Computed values

hybrid DFT (HSE06) gives a near-interfacial V_O center in the SiO2 (amorphous)/β-Ga2O3(010) stack (3.7 Å into β-Ga2O3 from interface 1, site bonded to 3 Ga) (remark: one site in one model; a metastable level; this method missed its lab check; includes rebonding) a vertical level above valence band of β-Ga2O3 (charge +1 to +2) of 1.28 eV, a Franck-Condon relaxation energy in charge state +2 after the vertical transition from +1 of 2.06 eV and a configuration coordinate displacement ΔQ for the +2/+1 transition of 11.4 amu^½ Å.